DFT results

At the HSE06 level, AsOCl [#14] shows a calculated minimum direct band gap of 3.72 eV.